Calculated properties

Formula & Symmetry & Theory & Mean Mo–neighbor distance (8 nearest neighbors) [angstrom] & Mean W–neighbor distance (8 nearest neighbors) [angstrom] \\
\hline
ordered Ta5Mo0.5W0.5 & C2/m & r2SCAN & 2.804 & 2.817 \\